cubic CaInLaZn (space group F4̄3m) was studied in vdW-DF3-opt1, where its DOS near E_F (about ±0.2 eV) equals 0.535 states/eV per atom and its avg. Fermi velocity v_F equals 4.377 10⁵ m/s. Within DFT-r2SCAN, a (100) thin film of Ta₄W (film thickness ~7 Å, {210}-oriented with respect to the parent cubic axes) is found to have a DOS near E_F (about ±0.2 eV) of 0.870 states/eV per atom.